At the HSE06 level, PtSe (P42/mmc, no. 131) (on the lattice of PtS) shows a calculated minimum direct energy gap of 1.721 eV.

At the r²SCAN level, HfBaAs2 (P63/mmc, no. 194) shows a frequency of the lowest Γ-point optical mode (negative values denote imaginary frequencies) of 47.34 cm-1.

At the HISS level, Sn2Ir2Cd (P-3m1, no. 164) (remark: without LO-TO splitting) shows a highest phonon wavenumber at q = 0 (without LO–TO splitting) of 205 cm-1.

According to r²SCAN, Pt2K4S2TeSe (Cm, no. 8) has a G_H of 16.04 GPa, an E_VRH of 41.45 GPa, a Poisson's ratio (Voigt–Reuss–Hill average) of 0.292, a longitudinal sound velocity v_l (polycrystalline) of 3.302 km/s and a polycrystalline shear wave velocity of 1.788 km/s.

According to HSE06, ordered Sc0.5Ga0.5N (Cm, no. 8) (-2% uniaxial strain along [010]) (remark: without LO-TO splitting) has a highest phonon wavenumber at q = 0 (without LO–TO splitting) of 715 cm-1.

According to rVV10, SiTeS (Ima2, no. 46) (remark: doubtful: the cell and its end members may not have kept one structure) has a ΔE_mix vs. Ibam SiS2 and Ibam SiTe2 of 32.57 meV per atom.

According to PBEsol, InZnZrHf (P4mm, no. 99) has an electronic DOS in a window of about ±0.2 eV centered on the Fermi energy of 0.826 states/eV per atom, a ⟨v_F⟩ of 3.148 10⁵ m/s, a G_H of 49.30 GPa, an E_VRH of 128.7 GPa, an elastic stiffness c11 of 155.9 GPa and an elastic stiffness c12 of 86.36 GPa.

At the r²SCAN level, InZr2N MAX phase (+1.5% biaxial strain in the (0001) plane, other dimensions held) shows a frequency of the lowest Γ-point optical mode (negative values denote imaginary frequencies) of 63.50 cm-1.